LDA gives the (110) surface of Sn5SSe4 [I4/mmm] (11.8 Å film) an IP of 4.44 eV.

BEEF-vdW predicts that the (112̄0) surface of potassium silver gold telluride (K₂AgAuTe₂) [P6̄m2] (9.4 Å film) has an IP of 4.77 eV.

PBEsol predicts that Zn₅SeTe₄ (0 1 0) [Cm] (6.4 Å film) has an IP of 5.29 eV.

HISS+SOC predicts that GaCdSbSe (112̄0) [R3m] (6.5 Å film) has an IP of 5.65 eV.

LDA gives a freestanding sheet of MoW₃S₄Te₄ [Cm] (2 layers) an IP of 5.27 eV.

rVV10 predicts that a freestanding sheet of Bi₂ScSbSe₆ [Cm] (2 layers) (remark: doubtful) has an IP of 5.93 eV.

HSE06 predicts that the (1 0 0) surface of cesium sodium tantalum sulfide (CsNa₂TaS₄) [I4̄2m] (10.8 Å film) has an IP of 6.43 eV.

r2SCAN gives the (001) surface of InSnI3 [C2/m] (11.6 Å film) an IP of 5.50 eV.

HSE06 predicts that In₄CdP₄Se (112̄0) [R3m] (4.2 Å film) has an IP of 5.86 eV.

r²SCAN+rVV10 gives KGeO₆I (112̄0) [P312] (5.0 Å film) an IP of 6.20 eV.

TM gives AlGa₂B₂As₅ (0 1 0) [Cm] (7.4 Å film) an IP of 5.19 eV.

PBEsol gives the (112̄0) surface of molybdenum zinc indium fluoride (MoZnInF₆) [P312] (11.0 Å film) an IP of 4.72 eV.